{"formula": "C-doped Σ9 (114)[1-10] symmetric tilt grain boundary in bcc Mo", "case": "interstitial site, solute coverage 1.19 atoms/nm²", "xc": "r2SCAN + Landauer transport", "remark": "this method missed its lab check on pure metals' clean boundaries", "solute-induced increase in specific grain boundary resistance [fΩ m²]": -0.015, "area-specific resistance [fΩ m²]": 0.876, "mean electron reflectivity [%]": 51.9, "area-normalised Landauer conductance, G/A [×10¹⁵ S/m²]": 0.5919}
{"formula": "N at the Σ5 [001] symmetric tilt grain boundary with (310) boundary plane in fcc Cu", "case": "interstitial site, solute coverage 4.95 atoms/nm²", "xc": "r2SCAN + Landauer transport", "remark": "this method missed its lab check on pure metals' clean boundaries; may not be converged", "solute-induced increase in specific grain boundary resistance [fΩ m²]": 0.8, "area-specific resistance [fΩ m²]": 0.952, "mean electron reflectivity [%]": 52.1, "area-normalised Landauer conductance, G/A [×10¹⁵ S/m²]": 0.5474}